Simulation summary

Crystal	Case	Method	Remark	E − EV of amorphous In2O3 for the vertical +1 → +2 transition [eV]	Reorganisation energy released in charge state +2 after vertical charge transition from +1 [eV]	ΔQ = (Σ mi ΔR_i²)^½ between charge states +2 and +1 [amu^½ Å]
interstitial O near the a-HfO2/a-In2O3 interface	1.0 Å from interface 1 in the amorphous In2O3 layer, with 1 Hf and 2 In nearest neighbors at charge +2 versus 2 Hf and 2 In at charge -2	DFT-HSE06	one site in one model; a metastable level; the glass itself may hold the carrier; the defect moves or rebonds away from this site; not converged with the cell's size; this method missed its lab check; includes rebonding	-0.05	1.81	18.8